First-principles data

compound	symmetry	system	functional	remark	work function [eV]
Ca5Au4Ge	P4/mmm	(110) surface, 7.5 Å film	HISS	-	2.9
SrBiSe2F	-	Ge substituting for Bi in a sheet, 1 in 4	r2SCAN meta-GGA	doubtful	5.3
hexagonal intermetallic RhCo3	P6_3/mmc	(0001) surface, 4.1 Å thick	GGA-PBEsol	-	5.1
PtPd2Au	C2/m	(11-20) surface, 5.6 Å film	r2SCAN meta-GGA	-	5.2
tetragonal intermetallic HfPdNi	I4mm	(110) surface, 9.3 Å thick	r2SCAN meta-GGA	-	4.2
tetragonal scandium zirconium nitride ScZrN2	P4/mmm	(110) surface, 11.3 Å thick	HLE17	-	3.0
hexagonal intermetallic Sr2NiCu	P6_3/mmc	(10-10) surface, 7.2 Å thick	r2SCAN meta-GGA	-	2.9
orthorhombic intermetallic VRh	Cmmm	(100) surface, 14.4 Å thick	GGA-PBEsol	-	4.6